Calculated properties

Calculations on mobile electrons in SrBe3O4 in #190 with r2SCAN with spin–orbit coupling yield a Seebeck coefficient at 600 K and a carrier concentration of 1e+18 cm⁻³ of -496 μV K⁻¹, a Seebeck coefficient at 600 K and a carrier concentration of 1e+19 cm⁻³ of -301 μV K⁻¹ and a Seebeck coefficient at 600 K and a carrier concentration of 1e+20 cm⁻³ of -127 μV K⁻¹.

Calculations on mobile electrons in AgIn3Sb2Te2 in #115 with HSE06 with spin–orbit coupling yield a Seebeck coefficient at 600 K and a carrier concentration of 1e+18 cm⁻³ of -185 μV K⁻¹ and a Seebeck coefficient at 600 K and a carrier concentration of 1e+19 cm⁻³ of -85 μV K⁻¹.

Calculations on mobile electrons in Cu3PSe2S2 in #31 with HSE06 with spin–orbit coupling yield a Seebeck coefficient at 600 K and a carrier concentration of 1e+18 cm⁻³ of -666 μV K⁻¹, a Seebeck coefficient at 600 K and a carrier concentration of 1e+19 cm⁻³ of -469 μV K⁻¹, a Seebeck coefficient at 600 K and a carrier concentration of 1e+20 cm⁻³ of -276 μV K⁻¹ and a Seebeck coefficient at 600 K and a carrier concentration of 1e+21 cm⁻³ of -106 μV K⁻¹.

With r2SCAN with spin–orbit coupling, we obtain for holes in TaMnCoAl in F-43m (remark: The undoped crystal's own electrons and holes change the coefficient by 10 μV/K or more up to 10¹⁹ per cm³ at 600 K and up to 10²⁰ at 900 K, and the second set's often at heavier doping and lower temperature too. Those values hang on the gap, and on giving electrons and holes the same relaxation time. HSE06 gives these bands a gap of 1.33 eV) a Seebeck coefficient at 600 K and a carrier concentration of 1e+18 cm⁻³ of 141 μV K⁻¹, a Seebeck coefficient at 600 K and a carrier concentration of 1e+19 cm⁻³ of 360 μV K⁻¹, a Seebeck coefficient at 600 K and a carrier concentration of 1e+20 cm⁻³ of 311 μV K⁻¹ and a Seebeck coefficient at 600 K and a carrier concentration of 1e+21 cm⁻³ of 151 μV K⁻¹.

With HSE06 with spin–orbit coupling, we obtain for p-type conduction in K2Se2O7 in #15 (remark: The holes are so heavy that they may hop rather than move in bands, which the calculation assumes) a Seebeck coefficient at 600 K and a carrier concentration of 1e+18 cm⁻³ of 842 μV K⁻¹, a Seebeck coefficient at 600 K and a carrier concentration of 1e+19 cm⁻³ of 643 μV K⁻¹, a Seebeck coefficient at 600 K and a carrier concentration of 1e+20 cm⁻³ of 445 μV K⁻¹ and a Seebeck coefficient at 600 K and a carrier concentration of 1e+21 cm⁻³ of 247 μV K⁻¹.

With r2SCAN with spin–orbit coupling, we obtain for p-type conduction in SrMgZnF6 in #163 (remark: The holes are so heavy that they may hop rather than move in bands, which the calculation assumes) a Seebeck coefficient at 600 K and a carrier concentration of 1e+18 cm⁻³ of 885 μV K⁻¹, a Seebeck coefficient at 600 K and a carrier concentration of 1e+19 cm⁻³ of 687 μV K⁻¹, a Seebeck coefficient at 600 K and a carrier concentration of 1e+20 cm⁻³ of 488 μV K⁻¹ and a Seebeck coefficient at 600 K and a carrier concentration of 1e+21 cm⁻³ of 290 μV K⁻¹.

With r2SCAN with spin–orbit coupling, we obtain for p-type conduction in tetragonal perovskite barium metatitanate a Seebeck coefficient at 600 K and a carrier concentration of 1e+18 cm⁻³ of 717 μV K⁻¹, a Seebeck coefficient at 600 K and a carrier concentration of 1e+19 cm⁻³ of 518 μV K⁻¹, a Seebeck coefficient at 600 K and a carrier concentration of 1e+20 cm⁻³ of 321 μV K⁻¹ and a Seebeck coefficient at 600 K and a carrier concentration of 1e+21 cm⁻³ of 131 μV K⁻¹.

With HSE06 with spin–orbit coupling, we obtain for holes in SiAsS3 in C2/m a Seebeck coefficient at 600 K and a carrier concentration of 1e+18 cm⁻³ of 693 μV K⁻¹, a Seebeck coefficient at 600 K and a carrier concentration of 1e+19 cm⁻³ of 495 μV K⁻¹, a Seebeck coefficient at 600 K and a carrier concentration of 1e+20 cm⁻³ of 298 μV K⁻¹ and a Seebeck coefficient at 600 K and a carrier concentration of 1e+21 cm⁻³ of 114 μV K⁻¹.

With HSE06 with spin–orbit coupling, we obtain for p-type conduction in cotunnite (plumbous chloride) a Seebeck coefficient at 600 K and a carrier concentration of 1e+18 cm⁻³ of 758 μV K⁻¹, a Seebeck coefficient at 600 K and a carrier concentration of 1e+19 cm⁻³ of 560 μV K⁻¹, a Seebeck coefficient at 600 K and a carrier concentration of 1e+20 cm⁻³ of 364 μV K⁻¹ and a Seebeck coefficient at 600 K and a carrier concentration of 1e+21 cm⁻³ of 180 μV K⁻¹.

With HSE06 with spin–orbit coupling, we obtain for p-type conduction in low-cristobalite aluminium orthophosphate a Seebeck coefficient at 600 K and a carrier concentration of 1e+18 cm⁻³ of 776 μV K⁻¹, a Seebeck coefficient at 600 K and a carrier concentration of 1e+19 cm⁻³ of 578 μV K⁻¹, a Seebeck coefficient at 600 K and a carrier concentration of 1e+20 cm⁻³ of 383 μV K⁻¹ and a Seebeck coefficient at 600 K and a carrier concentration of 1e+21 cm⁻³ of 207 μV K⁻¹.

With r2SCAN with spin–orbit coupling, we obtain for electrons in ScTaO4 in P21/c a Seebeck coefficient at 600 K and a carrier concentration of 1e+18 cm⁻³ of -616 μV K⁻¹, a Seebeck coefficient at 600 K and a carrier concentration of 1e+19 cm⁻³ of -418 μV K⁻¹, a Seebeck coefficient at 600 K and a carrier concentration of 1e+20 cm⁻³ of -228 μV K⁻¹ and a Seebeck coefficient at 600 K and a carrier concentration of 1e+21 cm⁻³ of -65 μV K⁻¹.

Calculations on p-type conduction in CsAu3S2 in #164 with r2SCAN with spin–orbit coupling yield a Seebeck coefficient at 600 K and a carrier concentration of 1e+18 cm⁻³ of 595 μV K⁻¹, a Seebeck coefficient at 600 K and a carrier concentration of 1e+19 cm⁻³ of 398 μV K⁻¹, a Seebeck coefficient at 600 K and a carrier concentration of 1e+20 cm⁻³ of 209 μV K⁻¹ and a Seebeck coefficient at 600 K and a carrier concentration of 1e+21 cm⁻³ of 74 μV K⁻¹.

Calculations on electrons in Ca3HfZr2N6 in C2/m with r2SCAN with spin–orbit coupling (remark: The undoped crystal's own electrons and holes change the coefficient by 10 μV/K or more up to 10¹⁸ per cm³ at 900 K, and the second set's often at heavier doping and lower temperature too. Those values hang on the gap, and on giving electrons and holes the same relaxation time. r2SCAN usually makes a gap too narrow. HSE06 gives these bands a gap of 1.38 eV) yield a Seebeck coefficient at 600 K and a carrier concentration of 1e+18 cm⁻³ of -563 μV K⁻¹, a Seebeck coefficient at 600 K and a carrier concentration of 1e+19 cm⁻³ of -366 μV K⁻¹, a Seebeck coefficient at 600 K and a carrier concentration of 1e+20 cm⁻³ of -180 μV K⁻¹ and a Seebeck coefficient at 600 K and a carrier concentration of 1e+21 cm⁻³ of -55 μV K⁻¹.

With r2SCAN with spin–orbit coupling, we obtain for mobile electrons in K2Mg(CO3)2·4H2O in #14 a Seebeck coefficient at 600 K and a carrier concentration of 1e+18 cm⁻³ of -517 μV K⁻¹, a Seebeck coefficient at 600 K and a carrier concentration of 1e+19 cm⁻³ of -321 μV K⁻¹ and a Seebeck coefficient at 600 K and a carrier concentration of 1e+20 cm⁻³ of -142 μV K⁻¹.

Calculations on p-type conduction in cubic barium silicide with HSE06 with spin–orbit coupling yield a Seebeck coefficient at 600 K and a carrier concentration of 1e+18 cm⁻³ of 240 μV K⁻¹, a Seebeck coefficient at 600 K and a carrier concentration of 1e+19 cm⁻³ of 320 μV K⁻¹, a Seebeck coefficient at 600 K and a carrier concentration of 1e+20 cm⁻³ of 182 μV K⁻¹ and a Seebeck coefficient at 600 K and a carrier concentration of 1e+21 cm⁻³ of 40 μV K⁻¹.

With r2SCAN with spin–orbit coupling, we obtain for mobile electrons in AgCu2TaSe4 in #111 a Seebeck coefficient at 600 K and a carrier concentration of 1e+18 cm⁻³ of -665 μV K⁻¹, a Seebeck coefficient at 600 K and a carrier concentration of 1e+19 cm⁻³ of -468 μV K⁻¹, a Seebeck coefficient at 600 K and a carrier concentration of 1e+20 cm⁻³ of -279 μV K⁻¹ and a Seebeck coefficient at 600 K and a carrier concentration of 1e+21 cm⁻³ of -118 μV K⁻¹.